First-principles data

We ran DFT (r2SCAN) on Rh3RuZr4 in #139 and found that its V/N is 17.6 Å^3/atom.